DFT results

According to r2SCAN+rVV10, CTe2 (P42/mnm) has a directionally averaged hole effective mass (harmonic mean) of 0.483 m_e.
According to DFT-r2SCAN, Ga3AgBa (I4mm) has an electronic DOS in a window of about ±0.2 eV centered on the Fermi energy of 0.399 states/eV per atom.
At the WC level, Ba2PtIrSb2 (P-6m2) shows an electronic DOS in a window of about ±0.2 eV centered on the Fermi energy of 0.916 states/eV per atom.
At the HSE12 level, GaIrFe6 (R-3m) shows an electronic DOS in a window of about ±0.2 eV centered on the Fermi energy of 0.260 states/eV per atom, an electron spin polarization in an energy window around EF of -13.01 % and a max. atomic spin moment ms of 3.404 Bohr magnetons.